DFT results

crystal; case; functional; r2SCAN rms vibrational amplitude of Ni per Cartesian direction at 298 K [Å]
cubic perovskite CaNiH3; element: Ni; r2SCAN, harmonic; 0.078